First-principles data

r²SCAN run on RuAl (CsCl prototype), Σ5 (310)[001] symmetric tilt GB, Ni on Ru site, on a Ru site at a distance of 1.7 Å from the grain boundary plane, 1 solute atom per 0.84 nm² of boundary (remark: not checked against measurements) finished: E_seg vs. substitutional solute in bulk RuAl (E_seg < 0: segregation favored) = 0.38 eV